At the r2SCAN level, Ba3La3Ti4NbO18 (R3m) shows a hole mass (in the ab plane) of 3.3 m_e and a hole mass (along c) of 9.6 m_e.

According to r2SCAN+U, cotunnite-type MnF2 (Pnma) has a hole mass (along a) of 6.8 m_e and a hole mass (along b) of 12 m_e.

According to r2SCAN+rVV10, HgS (Pmn21) has a hole mass (along c) of 0.52 m_e, a hole mass (along a) of 0.69 m_e and a hole mass (along b) of 3.8 m_e.

According to r2SCAN+rVV10, C12H10N2O7S2Zn2 (P-1) has a hole mass (at 25° from the normal to the bc plane) of 9.3 m_e and a hole mass (at 9° from [11−1]) of 14 m_e.

According to r2SCAN, Li2PbTa2O7 (I4/mmm) has a hole mass (in the ab plane) of 0.74 m_e.

At the r2SCAN level, Mg2GaSbO6 (R3) shows a hole mass (in the ab plane) of 3.8 m_e and a hole mass (along c) of 3.0 m_e.

At the r2SCAN+rVV10 level, C13H9ClN2O2S (P-1) shows a hole mass (at 4° from the normal to the ac plane) of 2.1 m_e and a hole mass (at 3° from [101]) of 4.7 m_e.

According to r2SCAN+U, NaCrF4 (P21/c) has a hole mass (along b) of 7.8 m_e.

At the r2SCAN+rVV10 level, RbAgPuSe3 (Cmcm) shows a hole mass (along c) of 0.71 m_e and a hole mass (along a) of 4.0 m_e.

According to r2SCAN, Cs2Ca2P6O18·2H2O (P21/c) has a hole mass (at 8° from c) of 24 m_e and a hole mass (along b) of 26 m_e.

At the r2SCAN level, Ag3RuBr2F6 (C2/m) shows a hole mass (along b) of 0.96 m_e, a hole mass (at 18° from the normal to the ab plane) of 1.1 m_e and a hole mass (at 18° from a) of 2.2 m_e.

According to r2SCAN, sillimanite-type LiZn(SO4)F has a hole mass (along b) of 0.93 m_e, a hole mass (along a) of 3.0 m_e and a hole mass (along c) of 7.2 m_e.

At the r2SCAN level, CuScS2 (Pnma) shows a hole mass (along b) of 0.72 m_e, a hole mass (along c) of 0.88 m_e and a hole mass (along a) of 1.3 m_e.

According to r2SCAN, BaPb3Ti4O12 (Pmm2) has a hole mass (along a) of 0.48 m_e, a hole mass (along c) of 1.0 m_e and a hole mass (along b) of 6.4 m_e.

According to r2SCAN+U, Pb4CrSb3O13 (R3m) has a hole mass (in the ab plane) of 2.7 m_e and a hole mass (along c) of 11 m_e.

At the r2SCAN+U level, CuCdCr4O8 (I-4m2) shows a hole mass (in the ab plane) of 5.7 m_e and a hole mass (along c) of 23 m_e.

According to r2SCAN, NaBaZrF7 (Pnma) has a hole mass (along a) of 9.5 m_e and a hole mass (along b) of 27 m_e.

According to r2SCAN+rVV10, KBiMgBr6 (P312) has a hole mass (in the ab plane) of 7.3 m_e and a hole mass (along c) of 6.0 m_e.

At the r2SCAN+rVV10 level, TaOBrCl2 (C2/m) shows a hole mass (along b) of 3.0 m_e, a hole mass (at 2° from a) of 16 m_e and a hole mass (at 2° from the normal to the ab plane) of 24 m_e.

According to r2SCAN, ThNF (R-3m) has a hole mass (in the ab plane) of 0.74 m_e.

According to r2SCAN+rVV10, CdGa2Te2Se2 (C2) has a hole mass (at 6° from a) of 0.17 m_e, a hole mass (along b) of 0.75 m_e and a hole mass (at 6° from the normal to the ab plane) of 2.8 m_e.

At the r2SCAN level, MgTa2Rh3Sb3 (Cc) shows a hole mass (at 2° from c) of 0.70 m_e, a hole mass (along b) of 3.1 m_e and a hole mass (at 2° from the normal to the bc plane) of 9.3 m_e.

According to r2SCAN+rVV10, C12H24Br2N6S3Zn (R3) has a hole mass (in the ab plane) of 21 m_e and a hole mass (along c) of 27 m_e.

According to r2SCAN+U, Ce2HCl3 (C2/m) has a hole mass (along b) of 1.6 m_e and a hole mass (along a) of 18 m_e.

According to r2SCAN, Cs2Ac2Ti3O10 (I4/mmm) has a hole mass (in the ab plane) of 2.2 m_e.

According to r2SCAN, Ba2ErCu3O6 (P4/mmm) has a hole mass (in the ab plane) of 2.1 m_e.

At the r2SCAN level, Ca2Te2O7 (Cm) shows a hole mass (at 3° from a) of 2.3 m_e, a hole mass (at 3° from the normal to the ab plane) of 3.2 m_e and a hole mass (along b) of 14 m_e.

At the r2SCAN+rVV10 level, Na2BaGeTe4 (I-42m) shows a hole mass (in the ab plane) of 0.49 m_e and a hole mass (along c) of 1.4 m_e.

According to r2SCAN+rVV10, Rb2BaCd2Se4 (C2/m) has a hole mass (along c) of 0.53 m_e, a hole mass (along b) of 1.5 m_e and a hole mass (normal to the bc plane) of 40 m_e.

At the r2SCAN+rVV10 level, Cs2SbBr5 (I4mm) shows a hole mass (in the ab plane) of 1.2 m_e.

At the r2SCAN level, ThVO4Br (C2/m) shows a hole mass (along c) of 0.37 m_e.

At the r2SCAN+rVV10 level, Rb3HBrCl (P21/m) shows a hole mass (along b) of 3.3 m_e and a hole mass (at 11° from the normal to the ab plane) of 34 m_e.